{"compound": "amorphous InGaZnO4 (cooled at 270 K/ps)", "system": "In atom (bonded to 5 O at 2.07 to 2.23 Å), defect-free, quenched sample 4", "method": "HSE06 on r²SCAN geometries", "remark": "such values missed their lab check, which had only other elements; a learned potential made the glass; the sign means little, as η is near 1", "¹¹⁵In C_Q [MHz]": -121}
{"compound": "α-cristobalite SiO2(101) slab bearing 4.9 single silanols (≡Si-OH) per square nanometer of surface", "system": "band of the scissor of CH2 bonded to C and Si (one mode per cell) at the reacting site after the step O-H* + Si(nPr)Cl3 → O-Si(nPr)Cl2* + HCl, simulation cell of 1.6 nm²", "method": "rev-vdW-DF2", "remark": "not checked against measurements; the product may have lower forms", "integrated IR absorption intensity per cell, polarised along the surface normal [km/mol]": 2.8}